formula & symmetry & system & method & result \\
\hline
KNa2NiO2 & I4/mmm & neutral Ni vacancy, 30-atom cell & PBEsol & mean density of states in a window of roughly ±0.4 eV centred on EF 0.371 states/eV per atom; DOS spin polarization near EF -98.50 %; total magnetic moment per cell 5 μB; highest spin moment of any atom 0.858 μB \\
Sc2RuNi & Fm-3m & substitutional Mg on the Sc site, 1 of 16 replaced & r2SCAN+SOC & mean density of states in a window of roughly ±0.4 eV centred on EF 0.404 states/eV per atom \\